orthorhombic ordered Ag₅Si₀.₅Ge₀.₅ (space group Imm2)
functional: HSE12
D(E) averaged from about 0.4 eV below to about 0.4 eV above EF: 0.276 states/eV per atom
formation energy referenced to the P6̄2m phases of Ag₅Si and Ag₅Ge: 0.512 meV atom⁻¹

monoclinic V-W compound V₂W (space group C2/m)
functional: DFT-r2SCAN
D(E) averaged from about 0.4 eV below to about 0.4 eV above EF: 1.119 states/eV per atom
highest zone-center phonon frequency of the computed cell: 309.6 cm^-1

orthorhombic ordered MgCuAs₀.₅P₀.₅ (space group Imma)
functional: DFT (LDA)
D(E) averaged from about 0.4 eV below to about 0.4 eV above EF: 0.078 states/eV per atom

triclinic Hf-Ta-Rh compound HfTaRh₂ (space group P1̄)
functional: DFT-PBEsol
D(E) averaged from about 0.4 eV below to about 0.4 eV above EF: 0.668 states/eV per atom
arithmetic mean of the Voigt and Reuss shear moduli: 47.42 GPa
isotropic Young's modulus in the Voigt–Reuss–Hill (VRH) scheme: 132.4 GPa
highest zone-center phonon frequency of the computed cell: 211.8 cm^-1
polycrystalline Poisson's ratio ν (Hill average): 0.396
longitudinal acoustic velocity (polycrystalline average): 4.410 km/s

tetragonal scandium zirconium indium nitride (Sc₂ZrInN) (space group P4/mmm)
functional: r²SCAN+rVV10
D(E) averaged from about 0.4 eV below to about 0.4 eV above EF: 0.517 states/eV per atom

ZrTiB4 (space group P6/mmm), 2 + 2 superlattice
functional: DFT-PBEsol
D(E) averaged from about 0.4 eV below to about 0.4 eV above EF: 0.115 states/eV per atom

LiCu3 (space group Pm-3m)
functional: DFT-HSE06
D(E) averaged from about 0.4 eV below to about 0.4 eV above EF: 0.255 states/eV per atom

tetragonal ordered RuRh₂In₀.₅Ga₂.₅ (space group I4/mmm)
functional: DFT-r2SCAN
D(E) averaged from about 0.4 eV below to about 0.4 eV above EF: 0.307 states/eV per atom
highest zone-center phonon frequency of the computed cell: 250.2 cm^-1
formation energy referenced to the P4/mmm phases of RuRh₂Ga₃ and RuRh₂In₃: 23.05 meV atom⁻¹